1. Ba6BiSe2Br3 (C2/m): r2SCAN+rVV10 Ba-5d N(E_F) per eV per Ba atom 0.63, Bi-6s N(E_F) per eV per Bi atom 0.006, Bi-6p N(E_F) per eV per Bi atom 0.061, Se-4p N(E_F) per eV per Se atom 0.028, Br-4p N(E_F) per eV per Br atom 0.029
2. Sc3MnPd2 (Pmmm): DFT-r2SCAN ⟨V_Bader⟩(Sc) 11.5 Å^3, ⟨V_Bader⟩(Mn) 23.9 Å^3, ⟨V_Bader⟩(Pd) 25.3 Å^3
3. orthorhombic W5Al (Cmmm, orthorhombic): DFT-r2SCAN real permittivity ε′ at 633 nm 8.3, dielectric loss factor ε″ at 633 nm wavelength 35
4. triclinic BaSr2Si3O9 (P-1, triclinic): DFT-r2SCAN volume per atom 14.5 Å^3/atom
5. orthorhombic Rb2AgBaCl5 (Cmc21, orthorhombic): r2SCAN+rVV10 shifted to the HSE06 gap long-wavelength refractive index 1.68, electronic dielectric constant 2.84, index of refraction n for 589 nm light 1.71, long-wavelength birefringence 0.020, Δn at 589 nm 0.023, Abbe value 41
6. tetragonal WPd14Cu (P4/mmm, tetragonal): DFT-r2SCAN colour parameter L* 87, a* 0.00, b* value 4, colour coordinate C* (CIELAB) 4
7. orthorhombic K2Co3Se4 (Fmmm, orthorhombic): DFT-r2SCAN splitting between the top valence band and the next same-spin band 0.00 eV
8. tetragonal ScW2Al4 (I4/mmm, tetragonal): DFT-r2SCAN ⟨V_Bader⟩(Sc) 11.8 Å^3, ⟨V_Bader⟩(W) 29.9 Å^3, ⟨V_Bader⟩(Al) 10.9 Å^3
9. C8H8N2O2 (P-1): r2SCAN+rVV10 electron effective mass m_n* (density of states) 7.9 m_e, effective conduction band density of states (300 K) 5.5e+20 cm⁻³, energy offset of the second conduction band from the first 0.06 eV, hole effective mass m_h* 17 m_e, hole DOS mass m_dh 18 m_e, effective density of states in the valence band at 300 K 1.9e+21 cm⁻³
10. hexagonal Na5AgP2 (P63/mmc, hexagonal): r2SCAN shifted to the HSE06 gap long-wavelength refractive index 2.57, electronic dielectric constant 6.61, index of refraction n for 589 nm light 3.28, long-wavelength birefringence 0.551, Δn at 589 nm 1.312, E_onset (direct absorption, α = 1/μm) 1.75 eV
11. monoclinic PdInTe4 (C2/m, monoclinic): r2SCAN+rVV10 shortest Pd–Te bond length 2.73 Å, shortest In–Te bond length 2.93 Å
12. CsMnIO6 (P312): DFT-r2SCAN shortest I–O bond length 1.89 Å, shortest Mn–O bond length 1.90 Å, shortest Cs–O bond length 3.05 Å